First-principles data

formula	space group	system	observed	functional	remark	result
rhombohedral ordered Na$_{0.5}$K$_{0.5}$H	R3m	-	-	PBEsol	-	calculated energy band gap 2.65 eV
Ta3NbAs4Se4	Pm	-	-	PBEsol	-	Debye temperature (elastic) 306.7 K
rhombohedral CsLaIn$_{2}$I$_{6}$	R3	biaxially strained by +1.6% in the (0001) plane, cell otherwise fixed	-	LDA	-	calculated E$_{g}$ (direct) 2.172 eV
LaScIn2O6	R-3	+1.6% uniaxial strain along [11-20]	-	PBEsol	without LO-TO splitting	highest optical phonon frequency at Γ 576 1/cm
tetragonal LiCa$_{2}$SbO	P4/mmm	-	-	HSE06	-	calculated energy band gap 0.96 eV
Sr2CaAg3	P4/mmm	-	-	OFR2	doubtful: it includes the strain energy of another functional's geometry	formation energy per atom -0.21 eV/atom
Cd3ZnS3Te	P3m1	+3% biaxial strain in the (0001) plane, other dimensions held	-	LDA	-	strain energy per atom 16.92 meV per atom; average in-plane stress (tensile positive) 3.388 GPa
monoclinic CsKAgSb	P2$_{1}$/m	-3.6% biaxial strain parallel to (001)	-	BEEF-vdW	-	V/N 39.7 Å3/atom
tetragonal SrAg$_{2}$GaGe	I4mm	-	-	HSE06	-	lowest optical phonon frequency at Γ (imaginary shown as negative) 51.58 1/cm
cubic Ta$_{3}$InB	Pm-3m	keeping the Zr$_{3}$InB lattice	-	PBEsol	-	DOS near E$_{F}$ (about ±0.2 eV) 1.292 states/eV per atom; Drude plasma energy ħω_p averaged over directions 3.229 eV; ρ × λ (directional average) 11.09 10⁻¹⁶ Ω m²
L12 Ni$_{3}$Mn	-	-	ordered moment = 3.2 μB (for Mn, ordered alloy)	LDA	-	DOS near E$_{F}$ (about ±0.2 eV) 1.290 states/eV per atom; spin polarisation of the electronic states near the Fermi level 24.31 %; largest single-site spin moment (m$_{max}$) 2.781 μ_B
tetragonal BeHg$_{3}$S$_{4}$	I-42m	-	-	HSE06	-	formation energy per atom -0.45 eV/atom
trigonal In$_{2}$GaSb$_{2}$As	P3m1	-	-	PBEsol	-	G$_{VRH}$ 23.85 GPa; polycrystalline Young's modulus (Hill) 61.52 GPa; C11 83.99 GPa; C12 33.07 GPa; C13 27.91 GPa; C33 93.45 GPa
cubic Gd$_{3}$YO	Pm-3m	at 0.5 GPa	-	r2SCAN	without LO-TO splitting	highest optical phonon frequency at Γ 225 1/cm
tetragonal Fr$_{2}$NbSeCl$_{5}$	I4mm	[001] axis strained uniaxially by -3%	-	PBEsol	-	V/N 31.4 Å3/atom
orthorhombic AlPS$_{4}$	P222	-	-	HSE06+D3(BJ)	-	calculated E$_{g}$ (direct) 3.945 eV
AgInSe	Cmcm	-	-	PET-MAD-S 1.6 (machine-learned potential)	doubtful: it relaxed to a cell whose proportions differ from the given one's by over 8%; without LO-TO splitting	highest optical phonon frequency at Γ 195 1/cm
orthorhombic Ta$_{3}$WCo$_{2}$	Fmm2	biaxially strained by +1.5% in the (001) plane, cell otherwise fixed	-	r2SCAN	-	DOS near E$_{F}$ (about ±0.2 eV) 0.828 states/eV per atom; strain energy per atom 11.16 meV per atom; average in-plane stress (tensile positive) 7.752 GPa
tetragonal SrGaSn$_{3}$	I4mm	-	-	r2SCAN	-	V/N 28.6 Å3/atom
tetragonal BeO	I4/m	biaxially strained by +4.5% in the (001) plane, cell otherwise fixed	unstrained BeO (P63mc): band gap = 10.59 eV (ground-state structure, not zinc-blende; at Γ)	TASK	-	calculated E$_{g}$ (direct) 8.431 eV
Y4Au3Li	P4/mmm	+2.4% biaxial strain in the (001) plane	-	vdW-DF-C09	-	DOS near E$_{F}$ (about ±0.2 eV) 0.736 states/eV per atom; strain energy per atom 10.28 meV per atom; average in-plane stress (tensile positive) 2.884 GPa
cubic MgTiCu$_{4}$	F-43m	-	-	PET-MAD-S 1.6 (machine-learned potential)	-	lowest optical phonon frequency at Γ (imaginary shown as negative) 103.6 1/cm
tetragonal ordered In$_{0.75}$Ga$_{0.25}$P	P-4m2	-	-	PET-OMat-S (machine-learned potential)	-	formation energy per atom -0.26 eV/atom
V2CuGa	P4/mmm	-	-	HSE06	-	C13 133.6 GPa; C33 262.0 GPa; C44 119.4 GPa; VRH Poisson's ratio 0.343
MnZn3Te4	P-42m	+1.6% biaxial strain in the (110) plane, other dimensions held	-	PBEsol+DMFT	-	calculated energy band gap 1.34 eV
monoclinic Ag$_{2}$HgSiS$_{2}$Se$_{2}$	C2	-	-	r2SCAN	-	lattice constant a 13.01 Å; cell length b 5.686 Å; cell parameter along the c axis 5.723 Å; calculated density 5.788 g/cc; average nearest-neighbor distance ⟨d$_{NN}$⟩ 2.331 Å; β (conventional cell) 115.4 deg
cubic CsKS	F-43m	-	-	PBEsol	-	V/N 38.5 Å3/atom
rhombohedral InAlSe$_{3}$	R32	-	-	N12-SX	-	calculated energy band gap 0.99 eV
La2SbSe	R-3m	-	-	OFR2	-	DOS near E$_{F}$ (about ±0.2 eV) 0.438 states/eV per atom; mean Fermi speed 5.557 10⁵ m/s
NaLaS2	R-3m	-	-	HSE06	-	calculated energy band gap 3.41 eV
ZnGa2STeSe2	P1, no. 1	-	-	B3PW91	-	calculated energy band gap 2.59 eV
Li3SbS4	P-43m	+1% biaxial strain in the (001) plane	-	HSE06	-	calculated E$_{g}$ (direct) 2.435 eV